Computed values

Compound; Symmetry; System; experiment; Method; Remark; Result
α-V2O5; Pmmn, orthorhombic; -; thermal conductivity = 4.4 W/(m K) (298 K); Boltzmann equation in the hybrid HSE06+D3; -; "HSE06 Boltzmann-transport lattice thermal conductivity anisotropy (highest/lowest direction) at 300 K 3.90; wave-like tunneling fraction of κL at 300 K from the Boltzmann transport equation with HSE06 5.21 %; mean frequency-normalised phonon linewidth at 300 K from HSE06 Boltzmann transport 2.32 %; lowest principal lattice thermal conductivity (LTC) at 300 K from an HSE06 phonon BTE calculation 2.69 W/m-K; directionally averaged HSE06 κL at 300 K 6.5 W/m-K"
Sr6MgSnB6O18; R-3, rhombohedral; -; -; HSE06; -; calculated E_gap 6.04 eV
Mg3Se2S; Cc; (101) surface; -; r2SCAN+rVV10; -; surface formation energy 0.68 J m-2
LuP3O9; Cc, monoclinic; -; -; r2SCAN; -; "hydrostatic piezoelectric coefficient dh 3.71 pC/N; maximum shear piezoelectric coefficient 4.3 pC/N; k²_max (thickness-shear mode) 1.0 %"
Sc2TeSe2; Immm, orthorhombic; -; -; strained cells' stresses (r2SCAN+rVV10); -; AMSET input longitudinal modulus 91 GPa
(0001)-oriented Sn3Te2Se surface; P-3m1, trigonal; -; -; r2SCAN+rVV10; -; surface formation energy 0.37 J m-2
Zn3LuN3; P63/mmc, hexagonal; -; -; r2SCAN; -; total magnetic moment per atom 0.00 μ_B/atom
MoNbB2; Amm2, orthorhombic; -; -; r2SCAN; -; "mass density 8.07 g/cm³; formation energy ΔEcp relative to the most competing phases -6 meV/atom; E_coh per atom 6.80 eV atom⁻¹; Fermi-level density of states 0.39 per eV per atom"
Ni7Cu; Fm-3m; -; -; r2SCAN, from the optical spectrum; -; free-carrier plasma frequency ωp 6.71 eV
MoCu6O8; R-3, rhombohedral; -; -; r2SCAN+U; -; "mass density 6.22 g/cm³; formation energy ΔEcp relative to the most competing phases 90 meV/atom"
GaHg2AgTe4; I-42m, tetragonal; start: HSE06; -; G₀W₀@HSE06; -; "lowest direct QP gap from one-shot GW starting from HSE06 0.76 eV; minimum direct gap minus fundamental gap (G0W0 on HSE06) 0.00 eV"
Mn23Lu6; Fm-3m, cubic; -; -; r2SCAN; -; bulk modulus B 72 GPa
YAuAl2; Cmcm; -; -; r2SCAN; -; E_form -0.73 eV atom⁻¹
SnTaTi2; Fm-3m, cubic; -; -; r2SCAN; -; "mass density 9.21 g/cm³; formation energy ΔEcp relative to the most competing phases 83 meV/atom; E_coh per atom 5.36 eV atom⁻¹; Fermi-level density of states 0.90 per eV per atom"
fcc Pd; -; -; density = 11.995 g/cm³ (293 K, X-ray); PBEsol; -; "mass density 12.15 g/cm³; formation energy ΔEcp relative to the most competing phases 0 meV/atom; Fermi-level density of states 2.43 per eV per atom"
Tb4O4S3; Amm2, orthorhombic; -; -; r2SCANh, of the electrons alone, at long wavelengths; -; "Δn 0.475; refractive index 2.290"
Sc4SbS3; P63/mmc, hexagonal; -; -; r2SCAN; -; atomic volume 19.4 Å^3/atom
Pd5KAs3; Cmcm, orthorhombic; -; -; r2SCAN; -; "shear elastic modulus 36 GPa; Young's modulus E 95 GPa"
perovskite TiCaO3; Pnma, orthorhombic; -; -; r2SCAN; -; calculated Kane energy at the minimum direct band gap 0.56 eV
rutile (TiO2); -; -; band gap = 3.0 eV (rutile, bulk); HSE06; -; calculated E_gap 3.39 eV
CoZnF6; R-3, rhombohedral; -; -; r2SCAN; -; total magnetic moment per atom 0.00 μ_B/atom
RbBi2; Fd-3m; (311) surface; -; r2SCAN+rVV10; -; surface formation energy 0.33 J m-2
CoLaSiN; P4/nmm, tetragonal; -; -; r2SCAN; -; "width of the hyperbolic energy window 0.41 eV; chroma 4; L* 63; a* 4; b* value 2; minimum plasma energy over polarizations 0.84 eV"
RhHf3O; Cmcm, orthorhombic; -; -; r2SCAN, at 300 K with vibrations; -; equilibrium volume at 300 K (r2SCAN + phonons) 16.39 Å^3/atom
Fe7Ca2O11; C2/m, monoclinic; -; -; Meep, on r2SCAN+U with the gap of HSE06; -; "wire-grid PER at 365 nm 6.8 dB; optical transmission through the wire-grid polarizer (WGP) at 365 nm 84 %"
PtSnS; Pca21; -; PtSnS (orthorhombic): density = 10.06 g/cm³ (X-ray density); r2SCAN; -; "mass density 9.82 g/cm³; formation energy ΔEcp relative to the most competing phases -100 meV/atom; E_coh per atom 4.63 eV atom⁻¹"
La4SiO2; Cmcm; (130) surface; -; r2SCAN; -; surface formation energy 0.74 J m-2
CdMgTe2; I-42d, tetragonal; -; -; r2SCAN; -; total magnetic moment per atom 0.00 μ_B/atom
Ti3MgN; Pm-3m, cubic; -; -; r2SCAN; -; calculated E_gap 0.00 eV
β-Sr2SiO4; P21/c; -; Sr2SiO4 (orthorhombic, Pnma): density = 4.506 g/cm³; HSE06; -; "calculated minimum vertical gap between the valence and conduction bands 6.35 eV; calculated band gap including spin-orbit coupling 6.31 eV; mass density 4.51 g/cm³; formation energy ΔEcp relative to the most competing phases -51 meV/atom"
PdGeTe4; P-3m1, trigonal; -; -; rev-vdW-DF2; -; "mass density 7.26 g/cm³; formation energy ΔEcp relative to the most competing phases 38 meV/atom; Fermi-level density of states 0.62 per eV per atom"
Sc2TiO5; Cmcm; -; -; G0W0 with the Bethe-Salpeter equation (from r2SCAN); estimated for the indirect exciton, with the direct one at 4.43 eV; calculated G0W0+BSE optical gap 4.35 eV